First-principles data

Q: What does TASK give for a Si vacancy near the interface of nitrided SiO$_2$ on the polar faces of 4H-SiC (depth 3.2 Å into 4H-SiC measured from interface 1, the (0001) Si face of 4H-SiC facing nitrided SiO$_2$) (remark: one site in one model; a metastable level in HSE06; the defect moves or rebonds away from this site; a broken-symmetry spin state; the same calculation in HSE06 missed its lab check)?
A: The transition level above valence band of 4H-SiC (0/-1) is 1.09 eV.